Computed values

GGA-PBEsol run on Hf4ZrMn5 (P4/mmm), spins alternating (100) planes (remark: doubtful: the reference from which the result counts may be unsound) finished: total energy relative to the ferromagnetically initialized calculation = 3.78 meV per Mn atom
LDA run on trigonal Zr2PdMn3Al2 (P3m1, No. 156), spin polarization neglected (remark: doubtful: it includes the strain energy of another functional's geometry) finished: total energy relative to the ferromagnetically initialized calculation = -357.3 meV per Mn atom